Calculated properties

| Crystal | System | Functional | Remark | Result |
|---|---|---|---|---|
| Hf2Si2O5N2 glass | reaction Si-O + H2O → Si-OH + H-O of one molecule with one Si-O bond, one site selected for a low-lying transition state and product, d(Si–O) = 1.62 Å, ∠Si–O–Si = 132°, attacked Si with 3 O and 1 N neighbors, leaving O with 2 Si | transition-state theory on r2SCAN+rVV10 | not checked against measurements; a learned potential made the glass; other bonds change too; may be several orders of magnitude too high; the search is unsure in glasses with a metal; rough, as the saddle's unstable mode wasn't resolved; includes a lasting rearrangement of the glass; no tunnelling or back reaction | log10 of the reaction rate per bond in s⁻¹ at 25 °C, in equilibrium with the gas at 1 bar -15.4 |
| hydrogenated amorphous Si network (H12Si108) in which 10% of the atoms are H | reaction Si-H + H2O → Si-OH + H2 of one molecule with one Si-H bond, at one 1.49 Å bond picked as typical, with the attacked Si bonded to H at 1.49, H at 1.49, Si at 2.30 and Si at 2.30 Å, and the leaving H to 1 Si | transition-state theory on r2SCAN+rVV10 | not checked against measurements; a learned potential made the glass; some cells of the glass have a lower form; may be several orders of magnitude too high; no tunnelling or back reaction | log10 of the reaction rate per bond in s⁻¹ at 25 °C, in equilibrium with the gas at 1 bar -21.4 |
| CaMgSi2O6 glass | reaction Si-O + H2O → Si-OH + H-O of one molecule with one Si-O bond, at a representative 1.68 Å Si–O bond, with the attacked Si coordinated by 4 O, and the leaving O by 2 Si and 1 Ca at 89° and 124° to that bond | transition-state theory on r2SCAN+rVV10 | not checked against measurements; a learned potential made the glass; other bonds change too; the search is unsure in glasses with a metal; includes a lasting rearrangement of the glass; no tunnelling or back reaction | log10 of the reaction rate per bond in s⁻¹ at 400 °C, in equilibrium with the gas at 1 bar -5.8; log10 of the reaction rate per bond in s⁻¹ at 900 °C, in equilibrium with the gas at 1 bar -1.3 |
| BPSG dielectric containing three boron and two phosphorus atoms per 14 silicon atoms (represented by Si28B6P4O75) | reaction P=O + H2O → P(OH)-OH of one molecule with one P=O bond, for one 1.45 Å P=O bond chosen for a low-energy transition state, attacked P bonded to 4 O, double-bonded O to 1 P | transition-state theory on r2SCAN+rVV10 | not checked against measurements; the glass is a bond-switching model; other bonds change too; may be several orders of magnitude too high; the highest of 2 saddles; rough, as the saddle's unstable mode wasn't resolved; a higher saddle may lie on the way; no tunnelling or back reaction | log10 of the reaction rate per bond in s⁻¹ at 25 °C, in equilibrium with the gas at 1 bar -7.4 |
| amorphous MgSiO3 | reaction Si-O + HF → Si-F + H-O of one molecule with one Si-O bond, at one 1.61 Å bond picked as typical, with the attacked Si bonded to 4 O, and the leaving O to 2 Si and 1 Mg at angles of 126° and 130° to the bond | transition-state theory on r2SCAN+rVV10 | not checked against measurements; a learned potential made the glass; other bonds change too; may be several orders of magnitude too high; the search is unsure in glasses with a metal; the attacked bond doesn't fully break; a higher saddle may lie on the way; no tunnelling or back reaction | log10 of the reaction rate per bond in s⁻¹ at 25 °C, in equilibrium with the gas at 1 bar -16.4 |